Formula	Case	Method	Remark	Lower limit of log10 of the uptake rate on Mo(110) over that on chlorinated HfO2 (250 °C)	Lower limit of log10 of the uptake rate on Mo(110) over that on chlorinated HfO2 (400 °C)	Lower limit of log10 of the uptake rate on Mo(110) over that on chlorinated HfO2 (550 °C)	Upper limit of log10 of the uptake rate on Mo(110) over that on chlorinated HfO2 (250 °C)	Upper limit of log10 of the uptake rate on Mo(110) over that on chlorinated HfO2 (400 °C)	Upper limit of log10 of the uptake rate on Mo(110) over that on chlorinated HfO2 (550 °C)
bare Mo(110) versus chlorinated monoclinic HfO2(-111), with 2.3 terminal Cl and 6.9 bridging Cl per nm²	initial uptake of MoOCl4 with no inhibitor, precursor gas at 10 Pa	transition-state theory on r²SCAN+rVV10 (no better than guessing on published processes)	this method missed its lab check on sticking probabilities; first steps on ideal surfaces, not a film's selectivity; the limits are for a further step that takes 1 s or no time; this approach missed its lab check on selectivity; uptake on Mo(110) may be too high	9.2	8.3	7.7	18.2	18.0	17.9